AuAgCu2 (Pmmm)
functional: DFT-r2SCAN
formation energy: 0.02 eV/atom

GeLa3N (P4/mbm)
functional: DFT-r2SCAN
formation energy: -1.05 eV/atom

GeP3SbSiZn2 (P1)
functional: optPBE-vdW
formation energy: -0.17 eV/atom

OsO2BrCl (Fmm2)
functional: MACE-MPA-0 (machine-learned potential)
remark: doubtful: it includes the strain energy of another functional's geometry
formation energy: -0.88 eV/atom

Al6Co5Cu2Ir (Pm)
functional: DFT-r2SCAN
remark: doubtful
formation energy: -0.10 eV/atom

Hf8N4TiZr3 (C2/m)
functional: DFT-r2SCAN
formation energy: -1.02 eV/atom

CuFe2Ni3 (P4/mmm)
functional: DFT-HSE06
remark: doubtful: it includes the strain energy of another functional's geometry
formation energy: -0.08 eV/atom

AlC3Cr2Ti2 (P63/mmc)
functional: OFR2
remark: doubtful: it includes the strain energy of another functional's geometry
formation energy: -0.62 eV/atom

Sc3As2Se (C2/c)
functional: DFT-r2SCAN
formation energy: -1.74 eV/atom

Bi2InO4F (C2/m)
functional: vdW-DF-cx
remark: doubtful: it includes the strain energy of another functional's geometry
formation energy: -1.63 eV/atom

Al2In3Ti3 (P-62m)
functional: PET-OMat-S (machine-learned potential)
formation energy: -0.18 eV/atom

As3Be2PSi2 (C2)
functional: SevenNet-l3i5 (machine-learned potential)
formation energy: -0.26 eV/atom